Within harmonic transition-state theory on rev-vdW-DF2, SiHOH* dissociation to OH* + SiH* on Si-terminated MoSi2(112) (tetragonal phase) (remark: this method missed its lab check on barriers; the surface itself rearranges) is found to have a lg(k_rev/s⁻¹) at 300 °C, site-normalised, unit coverages of 6.3.

AlHF(ads) → AlF(ads) + H(ads) on the Ir(111) surface was studied in harmonic transition-state theory on RPBE//rev-vdW-DF2 (remark: no saddle was found on the path), where its lg(k_rev/s⁻¹) at 300 °C, site-normalised, unit coverages equals 12.5.

Within harmonic transition-state theory on r2SCAN+rVV10//rev-vdW-DF2, splitting of Al(CH3)3Cl* into co-products Al(CH3)2Cl* and CH3* on the (211) face of rhodium (remark: the same calculation in rev-vdW-DF2 missed its lab check on barriers; the slab's lower magnetic state isn't used) is found to have a lg(k_rev/s⁻¹) at 300 °C, site-normalised, unit coverages of -3.6.

the reaction AlH3F* → AlH2F* + H* on Al/Ir-terminated IrAl(110) was studied in harmonic transition-state theory on optB88-vdW//rev-vdW-DF2 (remark: the same calculation in rev-vdW-DF2 missed its lab check on barriers; a bond is so stretched that an adsorbate may be little more than its pieces; the barrier may be too low, as DFT didn't follow the whole path), where its lg(k_rev/s⁻¹) at 300 °C, site-normalised, unit coverages equals 7.7.

the reaction HCl* + O* → OH* + Cl* on Al-terminated γ-TiAl(110) was studied in harmonic transition-state theory on RPBE//rev-vdW-DF2 (remark: a lower minimum than the products' lies just after the saddle), where its lg(k_rev/s⁻¹) at 300 °C, site-normalised, unit coverages equals 8.8.

Within harmonic transition-state theory on RPBE//rev-vdW-DF2, the surface reaction SiF3N(CH3)2_ads → N(CH3)2_ads + SiF3_ads on TaSi2(10-12), Si termination is found to have a lg(k_rev/s⁻¹) at 300 °C, site-normalised, unit coverages of 3.0 and a reactive sticking coefficient at 300 °C (log10) of -14.2.

the reaction SiFI* → SiI* + F* on Si-terminated NbSi2(10-12) was studied in harmonic transition-state theory on optB88-vdW//rev-vdW-DF2 (remark: the same calculation in rev-vdW-DF2 missed its lab check on barriers; a pose with a barely broken bond is lower; the surface itself rearranges), where its lg(k_rev/s⁻¹) at 300 °C, site-normalised, unit coverages equals 6.3.

Within harmonic transition-state theory on rev-vdW-DF2, Ru(acac)3* decomposition to Ru(CH3C(O)CHC(CH2)O)(acac)2* and H* over Ru(0001) (acac: acetylacetonate) (remark: this method missed its lab check on barriers; close to its periodic image, so may depend on the cell's size) is found to have a lg(k_rev/s⁻¹) at 300 °C, site-normalised, unit coverages of -4.2.

the reaction HI* → H* + I* on Al/Ni-terminated NiAl(110) precovered with 10.7 O per nm² (0.94 nm² cell) was studied in harmonic transition-state theory on r2SCAN+rVV10//rev-vdW-DF2 (remark: the same calculation in rev-vdW-DF2 missed its lab check on clean surfaces' barriers; the surface itself rearranges; the saddle is mainly another motion than the bond's breaking), where its lg(k_rev/s⁻¹) at 300 °C, site-normalised, unit coverages equals -2.8.

the reaction Cu(hfac)(cod)* + H* → Cu(cod)* + Hhfac* on Al-terminated θ-CuAl2(001) (Hhfac: hexafluoroacetylacetone (enol), cod: 1,5-cyclooctadiene, hfac: hexafluoroacetylacetonate) was studied in harmonic transition-state theory on RPBE//rev-vdW-DF2 (remark: the barrier may be far too high, as the path may not begin at the reactant's lowest pose; only an estimate, as no saddle converged), where its lg(k_rev/s⁻¹) at 300 °C, site-normalised, unit coverages equals 0.4.

Within harmonic transition-state theory on RPBE//rev-vdW-DF2, CCC* dissociation into C2* and C* on the Al/Sc-terminated Al3Sc(111) surface (remark: an adsorbed atom has sunk below the surface; the surface itself rearranges) is found to have a lg(k_rev/s⁻¹) at 300 °C, site-normalised, unit coverages of -0.3.

dissociation of adsorbed Al(CH3O)I into Al(CH3O)* and I* on Al-terminated Al3Ta(110) was studied in harmonic transition-state theory on rev-vdW-DF2 (remark: this method missed its lab check on barriers; the surface itself rearranges; a lower minimum than the products' lies just after the saddle), where its lg(k_rev/s⁻¹) at 300 °C, site-normalised, unit coverages equals 10.9.

*MoO(NH3)Cl3 → *MoOCl3 + *NH3 on β-Mo2N(001) (Mo/N-terminated) was studied in harmonic transition-state theory on r2SCAN+rVV10//rev-vdW-DF2 (remark: the same calculation in rev-vdW-DF2 missed its lab check on barriers; the program warned about an electronic state; a lower minimum than the products' lies just after the saddle; only an estimate, as no saddle converged), where its lg(k_rev/s⁻¹) at 300 °C, site-normalised, unit coverages equals 3.9.

Within harmonic transition-state theory on r2SCAN+rVV10//rev-vdW-DF2, the elementary step BBB* → B2* + B* at the Co/Si-terminated (100) surface of CoSi (remark: the same calculation in rev-vdW-DF2 missed its lab check on barriers; the surface itself rearranges; the saddle has no imaginary mode on a rigid slab; the slab's lower magnetic state isn't used) is found to have a lg(k_rev/s⁻¹) at 300 °C, site-normalised, unit coverages of 6.7.

the reaction CHNC(CH3)NC* → CH3C(N)NC* + CH* on Al/Co-terminated CoAl(110) was studied in harmonic transition-state theory on r2SCAN+rVV10//rev-vdW-DF2 (remark: the same calculation in rev-vdW-DF2 missed its lab check on barriers; the energy of spin polarization is rev-vdW-DF2's; the program warned about an electronic state; the slab's lower magnetic state isn't used), where its lg(k_rev/s⁻¹) at 300 °C, site-normalised, unit coverages equals -2.2.

the reaction SiI3* → SiI2* + I* on Si-terminated TiSi(210) (axes b < c < a) was studied in harmonic transition-state theory on RPBE//rev-vdW-DF2 (remark: a bond is so stretched that an adsorbate may be little more than its pieces; further bonds break past the saddle), where its lg(k_rev/s⁻¹) at 300 °C, site-normalised, unit coverages equals 9.8.

WF6* + B* -> WF5* + BF* on W (110) was studied in harmonic transition-state theory on RPBE//rev-vdW-DF2 (remark: DFT didn't follow the whole path), where its lg(k_rev/s⁻¹) at 300 °C, site-normalised, unit coverages equals -12.0.

Within harmonic transition-state theory on RPBE//rev-vdW-DF2, splitting of Mo(C2H5)Cl4* into co-products MoCl4* and C2H5* on the (110) face of molybdenum (remark: only an estimate, as no saddle converged; a reactant or product has no intact minimum) is found to have a lg(k_rev/s⁻¹) at 300 °C, site-normalised, unit coverages of -3.5.

Within harmonic transition-state theory on optB88-vdW//rev-vdW-DF2, NO* → N* + O* on Si-terminated NiSi2(111) (remark: the same calculation in rev-vdW-DF2 missed its lab check on barriers) is found to have a lg(k_rev/s⁻¹) at 300 °C, site-normalised, unit coverages of -2.3.

dissociation of adsorbed Al(CH3)3Cl into Al(CH3)3* and Cl* on Al-terminated RuAl(100) was studied in harmonic transition-state theory on optB88-vdW//rev-vdW-DF2 (remark: the same calculation in rev-vdW-DF2 missed its lab check on barriers), where its lg(k_rev/s⁻¹) at 300 °C, site-normalised, unit coverages equals 10.8.

the PtSi(011) surface step from PtCl2(CO)2* + SiCl3* to PtCl(CO)2* + SiCl4* (terminating layer Si, crystal axes b < a < c) was studied in harmonic transition-state theory on rev-vdW-DF2 (remark: this method missed its lab check on barriers; a bond is so stretched that an adsorbate may be little more than its pieces; further bonds break past the saddle), where its lg(k_rev/s⁻¹) at 300 °C, site-normalised, unit coverages equals 10.5.

Within harmonic transition-state theory on RPBE//rev-vdW-DF2, the reaction Ru(acac)3* → Ru(acac)2* + acac* on Ru/Si-terminated CsCl-type RuSi(110) (acac: acetylacetonate) (remark: DFT didn't follow the whole path) is found to have a lg(k_rev/s⁻¹) at 300 °C, site-normalised, unit coverages of -0.8 and a reactive sticking coefficient at 300 °C (log10) of -32.0.

Within harmonic transition-state theory on RPBE//rev-vdW-DF2, the reaction SiCl4* → SiCl3* + Cl* on Si/Ti-terminated C54-TiSi2(131) (axes a < b < c) is found to have a lg(k_rev/s⁻¹) at 300 °C, site-normalised, unit coverages of -8.3 and a reactive sticking coefficient at 300 °C (log10) of -6.3.

the reaction AlH(CH3)2Cl* + Rh(PF3)2* → Al(CH3)2Cl* + RhH(PF3)2* on the Al/Rh-terminated RhAl(110) surface was studied in harmonic transition-state theory on RPBE//rev-vdW-DF2 (remark: the barrier may be far too high, as the path may not begin at the reactant's lowest pose; only an estimate, as no saddle converged), where its lg(k_rev/s⁻¹) at 300 °C, site-normalised, unit coverages equals -1.9.

the decomposition of adsorbed star-like C4 to adsorbed CCC and an adsorbed C atom over Si-terminated CoSi2(111) (star-C4: three bare carbon atoms around a fourth) was studied in harmonic transition-state theory on rev-vdW-DF2 (remark: this method missed its lab check on barriers; the surface itself rearranges; a lower minimum than the products' lies just after the saddle), where its lg(k_rev/s⁻¹) at 300 °C, site-normalised, unit coverages equals 3.7.

Within harmonic transition-state theory on rev-vdW-DF2, the elementary step SiClI2* → SiI2* + Cl* at the Ni/Si-terminated (111) surface of NiSi (remark: this method missed its lab check on barriers; the surface itself rearranges; a bond is so stretched that an adsorbate may be little more than its pieces) is found to have a lg(k_rev/s⁻¹) at 300 °C, site-normalised, unit coverages of 4.4.